compound & symmetry & functional & result \\
\hline
KFe₂I₈ & C2/m, #12 & r2SCAN+U+rVV10 & average K Bader charge 0.84 e; average Fe Bader charge 1.11 e; average I Bader charge -0.38 e \\
C₆H₂₀FeN₁₄O₈ & P1̄, #2 & r2SCAN+rVV10 & average Fe Bader charge 1.56 e; average C Bader charge 1.22 e; average O Bader charge -1.28 e; average N Bader charge -0.69 e; average H Bader charge 0.55 e \\